Simulation summary

DFT-PBEsol run on In4Ga2As2PSb3 in C2 finished: mean interatomic distance between phosphorus and its 4 nearest neighbouring atoms = 2.485 Å, mean interatomic distance between arsenic and its 4 nearest neighbouring atoms = 2.604 Å
HSE06@PBE run on Li2Sr2CTe(100) slab in Pmn21, 8.2 Å thick finished: IP = 2.78 eV
DFT-PBE run on In3AlNP3 in Amm2, Ge substituting for Al, 25% Ge finished: cell parameter a = 3.968 Å, lattice constant b = 7.976 Å, c lattice constant = 11.27 Å, avg. dopant–NN distance (4 neighbors) = 2.355 Å, per-atom volume change ΔV/V_0 = 0.504 %
DFT (LDA) run on PbCdSSe(11-20) slab in R3m, 6.1 Å thick (remark: doubtful: it includes the strain energy of another functional's geometry) finished: E_surf = 0.54 J/m²
DFT-PBE run on Zr2InC MAX phase finished: DOS near E_F (about ±0.4 eV) = 0.323 states/eV per atom
MACE-MPA-0 (machine-learned potential) run on rutile ZnF2(110) slab, 10.0 Å thick finished: E_surf = 0.41 J/m²
DFT (LDA) run on CuPt-type GaAs0.5Sb0.5(11-20) slab, 4.2 Å thick finished: electron affinity (EA) = 3.91 eV
HSE03 run on wurtzite BeSe(11-20) slab, 3.7 Å thick finished: calculated direct band gap = 4.617 eV; vs measured: bulk BeSe (zincblende, F-43m): smallest direct gap 5.5 eV (direct gap at zone centre)
CHGNet 0.3.0 (machine-learned potential) run on MgCoF4(010) slab in Cmmm, 9.9 Å thick finished: E_surf = 0.44 J/m²
DFT-PBE run on CSi3(100) slab in Fmm2, 8.5 Å thick finished: average nearest-neighbor distance = 1.886 Å, slab thickness between the outermost nuclei = 7.089 Å, shortest interatomic distance d_min = 1.804 Å
DFT-PBEsol run on CrB-type NiB, Cu at the Ni position (Cu_Ni), x_Cu = 25% finished: DOS near E_F (about ±0.4 eV) = 0.361 states/eV per atom
DFT-PBEsol run on α-ZrSi(001) slab, 10.6 Å thick finished: electron work function = 3.93 eV